Computed values

Crystal & System & Theory & Remark & Reaction energy per molecule (from the uncoated surface and the gas, negative if favourable) [eV] \\
\hline
unmodified AlN (10-10) surface & ordered monolayer of the sulfonic acid C4H10O3S (R-SO3H → RSO3* + H*, R = butyl, H* on a surface anion), 2.59 molecules per nm², 2 per cell & BEEF-vdW on rev-vdW-DF2 geometries & not checked against measurements & -4.89 \\